Computed values

Calculations on the reaction HCOOH* → HCO* + OH* on Ru(0001) precovered with 9.8 CO per nm² (1.02 nm² cell) with optB88-vdW//rev-vdW-DF2 (remark: the same calculation in rev-vdW-DF2 missed its lab check on clean surfaces' barriers; the barrier may be too high, as the path starts above the reactants' lowest state) yield an activation barrier relative to the adsorbed reactant of 1.13 eV, a reverse activation barrier from the separately adsorbed products of 1.07 eV and a ΔΔE_TS (covered − clean, each vs. gas phase) of 0.47 eV.